first transition state in the aqueous cleavage of the Ga-N bond of Ga(NH2)2(NH3)-NHGa(NH2)2(NH3) (a cluster model of GaN) by H2O2 (keeping its O-O bond), 3 further explicit waters, etchant at 1 mol/L, a path on which the metal first binds the new group; at this point: Ga-O forms
functional: ωB97M-V/SMD//B3LYP-D4
Ga-N Wiberg bond order (bond to the leaving group): 0.54
intrinsic atomic orbital charge on the central Ga: 1.19 e
intrinsic atomic orbital charge on the leaving N: -0.91 e
Ga-O Wiberg bond order (forming bond): 0.15